DFT results

Formula & Space group & Case & Theory & Density of states within about 0.4 eV of the Fermi level [states/eV per atom] \\
\hline
Sn4CuTi & P4/mcc, no. 124 & W_Ti center, 1 of 4 replaced & DFT-r2SCAN & 0.530 \\